First-principles data

According to DFT (r2SCAN), Ti4SrN6 (space group Cmcm, orthorhombic) has a hole mass (along a) of 0.69 m_e, a hole mass (along b) of 1.4 m_e and a hole mass (along c) of 4.3 m_e.